Computed values

[r2SCAN+rVV10] ZnBr2/ZrSe2 bilayer with CdI2-type ZnBr2 over ZrSe2, antiparallel, in AbC BaC stacking, anion positions in capital letters, lowest plane first, strained to remove the lattice mismatch (remark: not checked against measurements): zone-center VBM energy with the top-side vacuum level set to zero = -5.867 eV, wavefunction weight on layer 1 from the bottom at the valence band edge E_v = 100 %, wavefunction weight on layer 2 from the bottom at the valence band edge E_v = 0.00 %, E_C(M) − E_vac,top = -5.133 eV, CBM weight on layer 1 from the bottom = 99 %, CBM weight on layer 2 from the bottom = 1 %
[optB86b-vdW] a 4-layer stack of GaS in AbbA BaaB AccA CaaC stacking, sites lettered from the bottom, anions in capitals (remark: not checked against measurements): VBM relative to the vacuum level above = -5.910 eV, CBM energy referenced to the top-surface vacuum level = -4.108 eV
[optB86b-vdW] 6-layer stack of MoS2 in AbA BcB CaC AbA CaC AbA stacking, stacking written from the bottom layer up, anion sites capitalized (remark: not checked against measurements): VBM relative to the vacuum level above = -5.527 eV, CBM energy referenced to the top-surface vacuum level = -4.603 eV
[rev-vdW-DF2] bilayer MoSSe with the S–S interface (Se–Mo–S/S–Mo–Se) and AbA BcB stacking, layers pressed together at 4 GPa, registry given from bottom to top, anions as capital letters (remark: not checked against measurements): VBM relative to the vacuum level above = -4.604 eV, CBM energy referenced to the top-surface vacuum level = -4.017 eV
[HSE06 on r2SCAN+rVV10 geometries] 4-layer GaSe with AbbA CaaC BccB CbbC stacking, stacking written from the bottom layer up, anion sites capitalized (remark: not checked against measurements): top of the valence band at 0.08 of the distance from Γ to M referred to the vacuum level above = -5.717 eV, wavefunction weight on layer 1 from the bottom at the valence band edge E_v = 15 %, wavefunction weight on layer 2 from the bottom at the valence band edge E_v = 38 %, wavefunction weight on layer 3 from the bottom at the valence band edge E_v = 34 %, wavefunction weight on layer 4 from the bottom at the valence band edge E_v = 12 %, conduction band minimum at Γ relative to the top vacuum level = -3.591 eV
[optB86b-vdW] bilayer of H-WSTe (S-W-Te from the bottom) on H-WSTe (Te-W-S from the bottom) in AbA BaB stacking, stacking written from the bottom layer up, anion sites capitalized (remark: not checked against measurements): VBM relative to the vacuum level above = -3.841 eV, CBM energy referenced to the top-surface vacuum level = -3.294 eV
[DFT (PBEsol)] single layer SnSiTe2 of SnS type (upper: Si and Te, lower: Sn and Te), relaxed from a polar initial structure (remark: not checked against measurements; another form is lower than the polar one): VBM relative to the vacuum level above = -4.219 eV, CBM energy referenced to the top-surface vacuum level = -3.697 eV
[rev-vdW-DF2 with spin-orbit coupling] stack of α-In2Se3 (fourfold side up), α-In2Se3 (fourfold side down) and α-In2Se3 (fourfold side down) (bottom to top) in AcBbA CaAbC BcCaB stacking, stacking written from the bottom layer up, anion sites capitalized (remark: not checked against measurements; rough, as the gap is nearly or fully closed): top of the valence band at 0.30 of the distance from Γ to M referred to the vacuum level above = -6.458 eV, wavefunction weight on layer 1 from the bottom at the valence band edge E_v = 0.00 %, wavefunction weight on layer 2 from the bottom at the valence band edge E_v = 0.00 %, wavefunction weight on layer 3 from the bottom at the valence band edge E_v = 100 %, conduction band minimum at 0.08 of the way along Γ–K relative to the top vacuum level = -6.471 eV, CBM weight on layer 1 from the bottom = 4 %
[rev-vdW-DF2] ZrSSe (S-Zr-Se from the top) on ZrSe2 in the AbC AbC stacking, anion positions in capital letters, lowest plane first, strained to remove the lattice mismatch (remark: not checked against measurements): VBM relative to the vacuum level above = -5.645 eV, CBM energy referenced to the top-surface vacuum level = -5.356 eV
[rev-vdW-DF2] bilayer of ZrSSe (S-Zr-Se from the bottom) on SnS2 in AbC AcB stacking, anion positions in capital letters, lowest plane first, strained to remove the lattice mismatch (remark: not checked against measurements): VBM relative to the vacuum level above = -5.969 eV, CBM energy referenced to the top-surface vacuum level = -5.558 eV
[optB86b-vdW] a parallel bilayer of H-WTe2 on ZrS2 in AbC BcB stacking, sites lettered from the bottom, anions in capitals, strained to a common lattice (remark: not checked against measurements; rough, as the gap is nearly or fully closed): VBM relative to the vacuum level above = -4.934 eV, CBM energy referenced to the top-surface vacuum level = -5.002 eV
[optB86b-vdW] bilayer of GaSe-type Ga2SSe (Se-Ga-Ga-S from the bottom) on HfS2 in AbC BaaB stacking, anion positions in capital letters, lowest plane first, strained to remove the lattice mismatch (remark: not checked against measurements): VBM relative to the vacuum level above = -6.273 eV, CBM energy referenced to the top-surface vacuum level = -5.537 eV
[HSE06 on r2SCAN+rVV10 geometries] antiparallel bilayer of boron phosphide in Ab Cb stacking, stacking written from the bottom layer up, anion sites capitalized (remark: not checked against measurements): vacuum-aligned VBM (upper-side vacuum as zero, at 0.97 of the Γ-to-K path) = -5.459 eV, wavefunction weight on layer 1 from the bottom at the valence band edge E_v = 50 %, wavefunction weight on layer 2 from the bottom at the valence band edge E_v = 50 %, K-point conduction-band minimum (CBM) measured from the upper-surface vacuum level = -4.618 eV, CBM weight on layer 1 from the bottom = 50 %, CBM weight on layer 2 from the bottom = 50 %
[DFT (LDA)] GaSe-type Ga2SSe homobilayer with S-terminated inner faces and Se-terminated outer faces in AbbA CbbC stacking, Ga pairs in the middle of each layer, stacking written from the bottom layer up, anion sites capitalized (remark: not checked against measurements): VBM relative to the vacuum level above = -5.699 eV, CBM energy referenced to the top-surface vacuum level = -4.003 eV
[optB86b-vdW] bilayer of GaSe-type GaInSe2 (Se-Ga-In-Se from the bottom) on SnSe2 in AbC AbbA stacking, anion positions in capital letters, lowest plane first, strained to remove the lattice mismatch (remark: not checked against measurements): VBM relative to the vacuum level above = -6.040 eV, CBM energy referenced to the top-surface vacuum level = -5.556 eV
[DFT (PBEsol)] monolayer GaInS3 in the α-In2Se3 structure with atomic sequence S–Ga–S–In–S from bottom to top, reversed form, fourfold metal above, in the cell of the polar form with fourfold metal below (remark: not checked against measurements): VBM relative to the vacuum level above = -5.699 eV, CBM energy referenced to the top-surface vacuum level = -4.116 eV
[HSE06 on r2SCAN+rVV10 geometries] SnSSe (S-Sn-Se from the bottom) on ZrSe2 bilayer in AbC BcA stacking, anion positions in capital letters, lowest plane first, strained to remove the lattice mismatch (remark: not checked against measurements): zone-center VBM energy with the top-side vacuum level set to zero = -5.864 eV, wavefunction weight on layer 1 from the bottom at the valence band edge E_v = 100 %, wavefunction weight on layer 2 from the bottom at the valence band edge E_v = 0.00 %, E_C(M) − E_vac,top = -4.984 eV, CBM weight on layer 1 from the bottom = 24 %, CBM weight on layer 2 from the bottom = 76 %
[r2SCAN+rVV10] bilayer of α-In2Se3-type Ga2Te3 (fourfold side down) on α-In2Se3-type Ga2Te3 (fourfold side up) in AcBbA CbBaC stacking, stacking written from the bottom layer up, anion sites capitalized (remark: not checked against measurements; a layer's own planes slip at some shifts, so it may keep its form only by symmetry): top of the valence band at 0.30 of the distance from Γ to M referred to the vacuum level above = -5.372 eV, wavefunction weight on layer 1 from the bottom at the valence band edge E_v = 50 %, wavefunction weight on layer 2 from the bottom at the valence band edge E_v = 50 %, E_C(M) − E_vac,top = -5.045 eV, CBM weight on layer 1 from the bottom = 50 %, CBM weight on layer 2 from the bottom = 50 %
[DFT (LDA)] α-In2Se3-structured AlGaS2Se monolayer ordered S-Al-Se-Ga-S from its bottom face, reversed form, fourfold metal above, in the cell of the polar form with fourfold metal below (remark: not checked against measurements): VBM relative to the vacuum level above = -5.087 eV, CBM energy referenced to the top-surface vacuum level = -3.857 eV
[HSE06 on r2SCAN+rVV10 geometries] SnS2 monolayer on a polar single-layer CuGaP2Se6 substrate, √3×√3-on-1×1 heterostructure, rotation angle θ = 30°, misfit strain in the polar layer, which is polarized away from the SnS2 on its Cu-free side (remark: not checked against measurements): E_VBM − E_vac,above at Γ in the folded supercell BZ = -6.441 eV, wavefunction weight on layer 1 from the bottom at the valence band edge E_v = 100 %, wavefunction weight on layer 2 from the bottom at the valence band edge E_v = 0.00 %, CBM relative to the vacuum level above, at M of the folded supercell Brillouin zone = -4.928 eV, CBM weight on layer 1 from the bottom = 3 %, CBM weight on layer 2 from the bottom = 97 %
[rev-vdW-DF2] bilayer of ZrSSe (Se-Zr-S from the bottom) on ZrS2 in AbC AcB stacking, anion positions in capital letters, lowest plane first, strained to remove the lattice mismatch (remark: not checked against measurements): VBM relative to the vacuum level above = -5.927 eV, CBM energy referenced to the top-surface vacuum level = -5.373 eV
[HSE06 on r2SCAN+rVV10 geometries] 6-layer WSe2 multilayer stacked AbA BcB CaC AbA BcB AbA from the bottom up, stacking written from the bottom layer up, anion sites capitalized (remark: not checked against measurements): zone-center VBM energy with the top-side vacuum level set to zero = -5.232 eV, wavefunction weight on layer 1 from the bottom at the valence band edge E_v = 0.00 %, wavefunction weight on layer 2 from the bottom at the valence band edge E_v = 3 %, wavefunction weight on layer 3 from the bottom at the valence band edge E_v = 14 %, wavefunction weight on layer 4 from the bottom at the valence band edge E_v = 35 %, wavefunction weight on layer 5 from the bottom at the valence band edge E_v = 38 %
[PBEsol with spin-orbit coupling] CuInP2Se6 (monolayer, CuInP2S6-type), biaxial strain ε = -1%, optimized from a polar starting geometry, P↑ (remark: not checked against measurements): zone-center VBM energy with the top-side vacuum level set to zero = -5.212 eV, conduction band minimum at Γ relative to the top vacuum level = -4.245 eV
[rev-vdW-DF2 with spin-orbit coupling] α-In2Se3-like In2Te3 homobilayer in AcBbA BcCaB registry (bottom layer tetrahedral side up, top layer tetrahedral side down), stacking written from the bottom layer up, anion sites capitalized (remark: not checked against measurements; a layer's own planes slip at some shifts, so it may keep its form only by symmetry): zone-center VBM energy with the top-side vacuum level set to zero = -5.465 eV, wavefunction weight on layer 1 from the bottom at the valence band edge E_v = 1 %, wavefunction weight on layer 2 from the bottom at the valence band edge E_v = 99 %, conduction band minimum at Γ relative to the top vacuum level = -5.209 eV, CBM weight on layer 1 from the bottom = 49 %, CBM weight on layer 2 from the bottom = 51 %
[optB86b-vdW] 4-layer stack of MoSi2N4 in AbBcBbA CaAbAaC AbBcBbA BcCaCcB stacking, stacking written from the bottom layer up, anion sites capitalized (remark: not checked against measurements): VBM relative to the vacuum level above = -5.230 eV, CBM energy referenced to the top-surface vacuum level = -3.790 eV
[r2SCAN+rVV10] parallel CdI2-type ZnCl2-on-PtS2 bilayer, AbC BcA stacked, anion positions in capital letters, lowest plane first, strained to remove the lattice mismatch (remark: not checked against measurements): vacuum-aligned VBM (upper-side vacuum as zero, at 0.25 of the Γ-to-K path) = -6.516 eV, wavefunction weight on layer 1 from the bottom at the valence band edge E_v = 97 %, wavefunction weight on layer 2 from the bottom at the valence band edge E_v = 3 %, CBM energy vs. the upper vacuum level (at 0.46 of Γ→M) = -4.502 eV, CBM weight on layer 1 from the bottom = 99 %, CBM weight on layer 2 from the bottom = 1 %
[HSE06 on r2SCAN+rVV10 geometries] bilayer of WSiGeN4 (N-Ge-N-W-N-Si-N from the bottom) on WSi2N4 in AbBcBbA CaAbAaC stacking, anion positions in capital letters, lowest plane first, strained to remove the lattice mismatch (remark: not checked against measurements): zone-center VBM energy with the top-side vacuum level set to zero = -4.982 eV, wavefunction weight on layer 1 from the bottom at the valence band edge E_v = 98 %, wavefunction weight on layer 2 from the bottom at the valence band edge E_v = 2 %, K-point conduction-band minimum (CBM) measured from the upper-surface vacuum level = -2.976 eV, CBM weight on layer 1 from the bottom = 0.00 %, CBM weight on layer 2 from the bottom = 100 %
[HSE06 on r2SCAN+rVV10 geometries] bilayer of BiTeCl (Te-Bi-Cl from the bottom) in AbC BcA stacking, stacking written from the bottom layer up, anion sites capitalized (remark: not checked against measurements): vacuum-aligned VBM (upper-side vacuum as zero, at 0.24 of the Γ-to-K path) = -7.373 eV, wavefunction weight on layer 1 from the bottom at the valence band edge E_v = 4 %, wavefunction weight on layer 2 from the bottom at the valence band edge E_v = 96 %, conduction band minimum at Γ relative to the top vacuum level = -5.860 eV, CBM weight on layer 1 from the bottom = 95 %, CBM weight on layer 2 from the bottom = 5 %
[optB86b-vdW] GaSe-type Ga2SeTe homobilayer with Se-terminated inner faces and Te-terminated outer faces in AbbA CbbC stacking, Ga pairs in the middle of each layer, stacking written from the bottom layer up, anion sites capitalized (remark: not checked against measurements): VBM relative to the vacuum level above = -5.092 eV, CBM energy referenced to the top-surface vacuum level = -4.165 eV
[DFT (LDA)] bilayer of HfSSe (S-Hf-Se from the bottom) on HfS2 in AbC AcB stacking, anion positions in capital letters, lowest plane first, strained to remove the lattice mismatch (remark: not checked against measurements): VBM relative to the vacuum level above = -5.742 eV, CBM energy referenced to the top-surface vacuum level = -5.402 eV
[rev-vdW-DF2] P-InS/ZrSe2 with GaSe-type InS above ZrSe2, AbC AbbA stacking, anion positions in capital letters, lowest plane first, strained to remove the lattice mismatch (remark: not checked against measurements): VBM relative to the vacuum level above = -5.917 eV, CBM energy referenced to the top-surface vacuum level = -5.347 eV
[r2SCAN+rVV10] a bilayer of GaSe-type GaInSe2 (Se-In-Ga-Se from the bottom) on ZrSe2 in AbC AbbA stacking, sites lettered from the bottom, anions in capitals, strained to a common lattice (remark: not checked against measurements): zone-center VBM energy with the top-side vacuum level set to zero = -5.771 eV, wavefunction weight on layer 1 from the bottom at the valence band edge E_v = 97 %, wavefunction weight on layer 2 from the bottom at the valence band edge E_v = 3 %, E_C(M) − E_vac,top = -4.817 eV, CBM weight on layer 1 from the bottom = 99 %, CBM weight on layer 2 from the bottom = 1 %